Computed values

Task: estimate the DFT (LDA) result for HfZrTi<sub>2</sub>Si<sub>8</sub> (Cm, No. 8).
Answer: density of states within about 0.4 eV of the Fermi level 0.281 states/eV per atom

Task: estimate the SevenNet-l3i5 (machine-learned potential) result for ZrSnHf4O12 (I222).
Answer: volume 25.2 Å³/atom

Task: estimate the DFT-PBEsol result for a sheet of ZrSnS2Se2.
Answer: work function 6.15 eV

Task: estimate the PBE+D3(BJ) result for HfTe<sub>2</sub> (C2/m, No. 12).
Answer: volume 28.6 Å³/atom

Task: estimate the PET-OMat-S (machine-learned potential) result for Cl on the S site (site 1 of 3) in Pt<sub>4</sub>S<sub>3</sub>Se<sub>5</sub> (P3m1, No. 156) (substituted fraction x = 1/9) (remark: doubtful: it includes the strain energy of another functional's geometry).
Answer: substitution energy 0.26 eV

Task: estimate the DFT-r2SCAN result for a (10-10)-oriented TiPdGe surface (P-62m, No. 189) (d<sub>slab</sub> = 13.2 Å) (remark: doubtful).
Answer: density of states within about 0.2 eV of the Fermi level 0.427 states/eV per atom

Task: estimate the BLYP result for the (110) surface of YScN2 (P4/mmm) (21.3 Å film).
Answer: electron affinity 2.87 eV

Q: What does DFT-PBE give for Hf<sub>2</sub>SrBaO<sub>6</sub> (No. 65) (remark: doubtful)?
A: The hole mass (harmonic mean over directions) is 1.462 m_e.